Simulation summary

| Compound | Space group | Functional | Result |
|---|---|---|---|
| Na2Ge2O5 | #61 | r2SCAN | density 3.91 g/cm³; energy above competing phases 23 meV/atom; cohesive energy 4.58 eV/atom |
| RbGaPo2 | #140 | HSE06 | calculated least direct gap 1.44 eV; calculated band gap with spin-orbit coupling 0.45 eV |
| BaAcSiO3N | #62 | SCAN | net moment 0.0 μB/atom |
| Ba4As2Se | Cc | r2SCAN | calculated band gap 1.5 eV |